DFT results

Calculations on an antiparallel bilayer of CdI2-type ZnBr2 on SnSe2 in AbC BaC stacking (sites lettered from the bottom, anions in capitals, strained to a common lattice) with HSE06-D3(BJ) on r2SCAN+rVV10 geometries (remark: not checked against measurements; sensitive to the layer spacing, which this method didn't relax) yield a relative stacking energy (AbC AcB set to zero) of 1.75 meV per unit cell. With r2SCAN+rVV10, we obtain for an antiparallel bilayer of CdI2-type ZnCl2 on HfS2 midway between AbC AcB and AbC BaC stacking (sites lettered from the bottom, anions in capitals, strained to a common lattice) (remark: not checked against measurements) a relative stacking energy (AbC AcB set to zero) of 14.80 meV per unit cell, a vdW gap d_vdW (atomic plane to atomic plane) of 3.195 Å and a potential step ΔV (upper minus lower vacuum) of 70.2 mV.